DFT results

CaZrBi2 (R-3m) by HSE06 → Debye temperature from elastic constants 209.9 K
orthorhombic MoW2TiSi8 (Cmmm, No. 65) by GGA-PBEsol → Debye temperature from elastic constants 656.5 K
LaMnNbO6 (P312) by GGA-PBEsol → Debye temperature from elastic constants 447.1 K
monoclinic ordered RbIn0.5Ga0.5S2 (P2/m, No. 10) by GGA-PBEsol → Debye temperature from elastic constants 271.4 K
Zr2NbPd (P4/mmm) by GGA-PBEsol → Debye temperature from elastic constants 288.1 K
cubic PbCoFe2 (F-43m, No. 216) by GGA-PBEsol → Debye temperature from elastic constants 286.1 K
orthorhombic NbTi3C2N2 (Cmmm, No. 65) by GGA-PBEsol → Debye temperature from elastic constants 900.6 K
orthorhombic GaAlCuO4 (Imma, No. 74) by MACE-MPA-0 (machine-learned potential) → Debye temperature from elastic constants 522.5 K
CaMgPH (P4/nmm) by GGA-PBEsol → Debye temperature from elastic constants 472.4 K
orthorhombic Ga3NPAs (Imm2, No. 44) by PET-OMAD-S (machine-learned potential) → Debye temperature from elastic constants 387.8 K
Mn4TlAl (Cmmm) by GGA-PBEsol → Debye temperature from elastic constants 435.3 K
orthorhombic Al3W3Nb2TaTi3 (Imm2, No. 44) by GGA-PBEsol → Debye temperature from elastic constants 325.2 K
monoclinic PdAs2 (palladium diarsenide) (C2/c, No. 15) by GGA-PBEsol → Debye temperature from elastic constants 302.5 K
monoclinic Sn4Pd3 (C2/m, No. 12) by GGA-PBEsol → Debye temperature from elastic constants 246.1 K
InB3P2As2 (Amm2) by r²SCAN → Debye temperature from elastic constants 488.8 K
Y4Sc2C3 (C2/m) by GGA-PBEsol → Debye temperature from elastic constants 311.5 K
orthorhombic CuTiB (Cmcm, No. 63) by HSE06 → Debye temperature from elastic constants 700.9 K
KLiMgTe2 (P3m1) by GGA-PBEsol → Debye temperature from elastic constants 206.5 K
rhombohedral SnPb3O6 (R-3, No. 148) by r²SCAN → Debye temperature from elastic constants 321.5 K
orthorhombic PbSi3 (Fmm2, No. 42) by r²SCAN → Debye temperature from elastic constants 304.6 K
monoclinic Al2GaNP2 (Cm, No. 8) by PET-MAD-S 1.6 (machine-learned potential) → Debye temperature from elastic constants 582.2 K
monoclinic ZnAg2SiS2TeSe (Cm, No. 8) by BEEF-vdW → Debye temperature from elastic constants 203.1 K
trigonal ordered Cd0.125Hg0.125Zn0.75S (P3m1, No. 156) by GGA-PBEsol → Debye temperature from elastic constants 290.5 K
SrGaAlSe4 (P4/nbm) by GGA-PBEsol → Debye temperature from elastic constants 237.2 K